Simulation summary

FeTiO<sub>3</sub> (iron titanium trioxide) [P-1, no. 2]; r2SCAN+U; volumetric mass density 4.74 g/cm^3; formation energy with respect to competing phases -25 meV per atom [observed: FeTiO3 (ilmenite, R-3): density = 4.8 g/cm³ (average for mineral)]
NaCaAu [F-43m, no. 216]; DFT-r2SCAN; volumetric mass density 5.03 g/cm^3; atomisation energy per atom 2.63 eV atom⁻¹; density of states at the Fermi level 0.356 per eV per atom